First-principles data

Within LDA (VWN), hexagonal Cr<sub>3</sub>C<sub>2</sub>N (P-62m) (remark: doubtful) is found to have a density of states within about 0.2 eV of the Fermi level of 0.402 states/eV per atom.
Within PBE, Zn6GaBi (R-3m) is found to have a density of states within about 0.2 eV of the Fermi level of 0.349 states/eV per atom.
Within PBE+SOC, antifluorite Mg2Sn (Fm-3m) is found to have a density of states within about 0.2 eV of the Fermi level of 0.095 states/eV per atom.
alpha′-Ag<sub>3</sub>In (Pm-3m) (under an applied pressure of 20 GPa) was studied in PBEsol (remark: doubtful), where its density of states within about 0.2 eV of the Fermi level equals 0.255 states/eV per atom.